Computed values

GGA-PBE gives RbLiS2 [P3m1] an electron effective mass of 0.51 mₑ.

revPBE predicts that AuLiNa<sub>6</sub>S<sub>4</sub> [C2/m] has an electron effective mass of 0.45 mₑ.

GGA-PBE predicts that InScO<sub>3</sub> [Cm] has an electron effective mass of 0.32 mₑ.

PBE+D3(BJ) gives Sn<sub>4</sub>S<sub>5</sub>Se<sub>3</sub> [P3m1] an electron effective mass of 0.33 mₑ.

GGA-PBE gives GeSiN<sub>2</sub>O [Cm] (+3% uniaxial strain parallel to [010]) an electron effective mass of 0.45 mₑ.

GGA-PBE predicts that WSnO<sub>5</sub> [Pm] ([100], [010] shear strain component = +3.6%) (remark: doubtful: the cells may differ in a second way, such as a distortion that only some of them made, so their differences needn't come from the stated change) has an electron effective mass of 0.56 mₑ.

DFT-LDA gives InGaO3 [R-3] (+1.12% shear strain between [1-100] and [11-20]) an electron effective mass of 0.16 mₑ.

r²SCAN gives PbCu<sub>2</sub>GeS<sub>4</sub> [I-4] ((001) plane strained biaxially by -2.4%) an electron effective mass of 0.46 mₑ.

GGA-PBE gives Cu2GaAlO4 [P-3m1] an electron effective mass of 0.48 mₑ.

r²SCAN gives rock-salt BaO [Fm-3m] an electron effective mass of 0.48 mₑ. Experimentally, BaO (phase not stated) has an electron mass of 0.59 m_e (600 K, Hall mobility).

GGA-PBE gives Ba2ZrPbO6 [Fm-3m] (-0.75% biaxial strain in the (111) plane) an electron effective mass of 0.36 mₑ.

GGA-PBEsol predicts that 2H delafossite copper gallium oxide ((0001) plane strained biaxially by +3%) has an electron effective mass of 0.48 mₑ.

GFN1-xTB (tight binding) predicts that SiGe [C2/c] (at 0.5 GPa) has an electron effective mass of 0.31 mₑ.

GGA-PBE gives SnTiPbBaO<sub>6</sub> [Aem2] (remark: doubtful) an electron effective mass of 2.44 mₑ.

MS2 predicts that manganese(II) bromide (MnBr<sub>2</sub>) [C2/m] ((001) plane strained biaxially by +0.8%) (remark: doubtful) has an electron effective mass of 1.85 mₑ.

GGA-PBEsol predicts that AlBNP [P3m1] has an electron effective mass of 0.42 mₑ.